At the PBE level, NbTi3O8 (C222) (+4.5% shear strain between [100] and [010]) shows an average distance from each atom to its closest neighbor of 1.962 Å, a shortest Ti–X distance (X in the first shell) of 1.937 Å and a first-shell Ti bond distance (max.) of 2.022 Å.
According to PBEsol, B20 CoGe (No. 198) (shear strain of +1.8% between the [001] and [110] directions) has an average distance from each atom to its closest neighbor of 2.364 Å, a shortest Ge–X distance (X in the first shell) of 2.350 Å and a first-shell Ge bond distance (max.) of 2.862 Å.